Simulation summary

We ran SG4 on Pt4Zn3Au (Fmm2) and found that its ΔEf is -0.30 eV/atom.
When a sheet of MnPSe4 (C2/m) (2 layers) is calculated with rVV10, the total magnetic moment per atom is 0.37 μ_B/atom.
When a V(Ba)× center (next to 3 Ag and 2 Pt) in Ba4PtAg2 (P-1) (35 atoms/cell) is calculated with DFT-r2SCAN, the mean radial shift ⟨Δr⟩ of the defect's first neighbours (negative if inward) is 0.048 Å and the greatest distance moved by any host atom is 0.264 Å.
We ran DFT-r2SCAN on the (001) surface of SrNiO3 (Pnma) (10.7 Å film) and found that its surface formation energy is 0.98 J m-2.
We ran rMS-RPBEl on a Sn(Ga) center (site 1 of 3) in La2Pt3InGa4 (C222) (1 out of 12) (remark: doubtful: it includes the strain energy of another functional's geometry) and found that its ΔE_sub is 0.20 eV.
When a (100)-oriented surface of MoP2 (molybdenum diphosphide) (Cmc21) (6.2 Å slab) is calculated with DFT-r2SCAN, the average nearest-neighbor distance is 2.260 Å, the distance between the top and bottom atomic planes of the slab is 5.046 Å and the minimum nearest-neighbour distance is 2.176 Å.
When TiCu2 (Fd-3m) is calculated with PBEsol+DMFT, the largest screened d-shell local moment in the paramagnetic phase is 0.954 μB and the max. d-shell μ_inst is 1.855 μB.
We ran DFT-r2SCAN on Hg2ZnTe3 (I-4m2) and found that its ΔEf is -0.31 eV/atom.
When MnAu6CdAg (Cm) is calculated with PBEsol+DMFT, the largest screened d-shell local moment in the paramagnetic phase is 3.868 μB and the max. d-shell μ_inst is 3.952 μB.
We ran DFT-r2SCAN on a Te(Ge) center in B20 RuGe (P213) (1 out of 16) and found that its lattice parameter along the a axis is 4.887 Å, its doped-site bond distance d_avg, averaged over the 13 nearest neighbours is 2.880 Å and its per-atom volume change ΔV/V0 is 2.054 %.
We ran DFT (LDA) on B2 ruthenium monosilicide and found that its DOS within ~0.4 eV of EF is 0.165 states/eV per atom.
We ran DFT-HSE06 on MgZnSe2(110) (I-42d) (4.1 Å slab) and found that its computed Eg (direct) is 3.764 eV.